r²SCAN+rVV10 gives the cesium copper americium sulfide CsCuAmS₃ (space group Cmcm, orthorhombic) a quadrupole coupling size (Cu) of 3.01 MHz and a highest NQR line (Cu) of 1.60 MHz.
r²SCAN predicts that intermetallic HfNiRhPd (space group Pmmm, orthorhombic) has a quadrupole coupling size (Ni) of 5.64 MHz, a highest NQR line (Ni) of 2.84 MHz, a field gradient Vzz (Rh) of -7.72 ×10²¹ V/m², a field gradient's asymmetry (Rh) of 0.23, a field gradient Vzz (Pd) of -6.51 ×10²¹ V/m² and a field gradient's asymmetry (Pd) of 0.82.
r²SCAN predicts that intermetallic Sc₃MgZn₄ (space group I4/mmm, tetragonal) has a quadrupole coupling size (Zn) of 4.76 MHz and a highest NQR line (Zn) of 1.41 MHz.
r²SCAN+rVV10 predicts that TcSO₆F (space group P2₁/c, monoclinic) has a quadrupole coupling size (S) of 12.1 MHz, a highest NQR line (S) of 6.06 MHz, a field gradient Vzz (F) of 25.1 ×10²¹ V/m² and a field gradient's asymmetry (F) of 0.03.
r²SCAN predicts that the zirconium vanadium silicide ZrVSi (space group I4/mmm, tetragonal) has a quadrupole coupling size (V) of 1.09 MHz, a highest NQR line (V) of 0.219 MHz, a field gradient Vzz (Si) of -0.17 ×10²¹ V/m² and a field gradient's asymmetry (Si) of 0.00.
r²SCAN predicts that Mg2In8Bi (space group P4/mmm) has a quadrupole coupling size (Bi) of 272 MHz and a highest NQR line (Bi) of 45.3 MHz.
r²SCAN+U predicts that RbMnCl3·2H2O (space group P-1) has a quadrupole coupling size (Mn) of 16.2 MHz and a highest NQR line (Mn) of 4.83 MHz.
r²SCAN+rVV10 gives the francium cadmium sulfide Fr₂CdS₂ (space group Ibam, orthorhombic) a quadrupole coupling size (S) of 10.6 MHz and a highest NQR line (S) of 5.29 MHz.